DFT (r2SCAN) run on ZrTiCu2Si4 [P4mm] finished: enthalpy of formation = -0.5 eV atom⁻¹
r2SCAN+rVV10 run on Li₂PoO₃ [Cmme, no. 67] finished: enthalpy of formation = -1.7 eV atom⁻¹
r2SCAN+rVV10 run on Li₂CeI₈ [C2/m, no. 12] finished: enthalpy of formation = -1.0 eV atom⁻¹
DFT (r2SCAN) run on SrAu₄Zn₆ [P-6m2, no. 187] finished: enthalpy of formation = -0.4 eV atom⁻¹
r2SCAN+rVV10 run on Rb2PbUTe4 [P2/m] finished: enthalpy of formation = -1.0 eV atom⁻¹
DFT (r2SCAN) run on MnCoSn4 [I4/m] finished: enthalpy of formation = 0.1 eV atom⁻¹
DFT (r2SCAN) run on Sr6Mg2N [Fm-3m] finished: enthalpy of formation = -0.3 eV atom⁻¹
r2SCAN+rVV10 run on CuHgTeCl [Pbam, no. 55] finished: enthalpy of formation = -0.4 eV atom⁻¹
r2SCAN+U run on Cr₂O(PO₄)₂ [Pnma, no. 62] finished: enthalpy of formation = -2.2 eV atom⁻¹
r2SCAN+rVV10 run on K₂SnHCl₅ [Cmc2₁, no. 36] finished: enthalpy of formation = -1.6 eV atom⁻¹
r2SCAN+rVV10 run on LaTiBi₃ [Pbcm, no. 57] finished: enthalpy of formation = -0.7 eV atom⁻¹
DFT (r2SCAN) run on MgZr6Sb2 [P-62m] finished: enthalpy of formation = -0.4 eV atom⁻¹
DFT (r2SCAN) run on TaCuZnGa [Pmmm, no. 47] finished: enthalpy of formation = -0.1 eV atom⁻¹
r2SCAN+U run on K₂NpTaO₆ [Fm-3m, no. 225] finished: enthalpy of formation = -3.0 eV atom⁻¹
DFT (r2SCAN) run on Nb₁₁W₅ [Pm-3m, no. 221] finished: enthalpy of formation = 0.0 eV atom⁻¹
r2SCAN+rVV10 run on Cs₂BaPbBr₆ [P2₁/c, no. 14] finished: enthalpy of formation = -1.9 eV atom⁻¹
r2SCAN+rVV10 run on Tc2Br3F3 [P2/c] finished: enthalpy of formation = -1.3 eV atom⁻¹
DFT (r2SCAN) run on Ir₃Zn₂₂ [C2/m, no. 12] finished: enthalpy of formation = -0.2 eV atom⁻¹
DFT (r2SCAN) run on LaNi₄ZnGa₂ [R-3m, no. 166] finished: enthalpy of formation = -0.4 eV atom⁻¹
DFT (r2SCAN) run on KLiYF₅ [P2₁/c, no. 14] finished: enthalpy of formation = -3.8 eV atom⁻¹
r2SCAN+rVV10 run on BaAg₂SbAs [P4/nmm, no. 129] finished: enthalpy of formation = -0.6 eV atom⁻¹
DFT (r2SCAN) run on Fe₆AlSi [P4/mmm, no. 123] finished: enthalpy of formation = -0.2 eV atom⁻¹
DFT (r2SCAN) run on LiEuPS₄ [I4₁/acd, no. 142] finished: enthalpy of formation = -1.3 eV atom⁻¹
DFT (r2SCAN) run on LuFe₅P₃ [Pnma, no. 62] finished: enthalpy of formation = -0.6 eV atom⁻¹
r2SCAN+U run on PuTcF7 [P21] finished: enthalpy of formation = -3.2 eV atom⁻¹
DFT (r2SCAN) run on Sc₂FeZn₆ [C2/m, no. 12] finished: enthalpy of formation = -0.2 eV atom⁻¹
DFT (r2SCAN) run on NiBiSb [Pmn21] finished: enthalpy of formation = -0.1 eV atom⁻¹
r2SCAN+rVV10 run on CH₆ClNO [Pbcm, no. 57] finished: enthalpy of formation = -0.4 eV atom⁻¹
DFT (r2SCAN) run on BaSrAgGe [F-43m] finished: enthalpy of formation = -0.4 eV atom⁻¹
r2SCAN+rVV10 run on C₁₆H₁₂F₄N₂O₃S [P-1, no. 2] finished: enthalpy of formation = -0.4 eV atom⁻¹
DFT (r2SCAN) run on K₅MnH₈ [Cmmm, no. 65] finished: enthalpy of formation = -0.2 eV atom⁻¹
DFT (r2SCAN) run on HfPdZn4 [P6/mmm] finished: enthalpy of formation = -0.3 eV atom⁻¹